Crystal & Symmetry & Case & Theory & Result \\
\hline
baddeleyite-type hafnia & - & C–S defect pair (C$_{\mathrm{O}}$–S$_{\mathrm{O}}$), charge +1, spin 1/2, on the O site with 3 Hf at a mean 2.08 Å and the O site with 3 Hf at a mean 2.08 Å, about C1 symmetry, nucleus: Hf with 6 O at 2.03 to 2.27 Å, 1 C at 2.25 Å and 1 S at 3.22 Å, 2.25 Å from the atom with the most spin & HSE & net spin on the atom (in its Voronoi cell) 0.012 electrons; net p spin on the atom (in its PAW sphere) 0.001 electrons; net d spin on the atom (in its PAW sphere) 0.003 electrons \\
4H-SiC & P63mc & Mg on Si's site next to Si on C's site, 4H polytype, charge -1, spin 1/2, on the quasi-cubic site of C and the quasi-cubic site of Si, about C3v symmetry, nucleus: Si with 3 Si at 2.17 Å and 1 Mg at 2.40 Å, part of the defect and with the most spin & PBEsol on HSE06 geometries & net spin on the atom (in its Voronoi cell) 0.378 electrons \\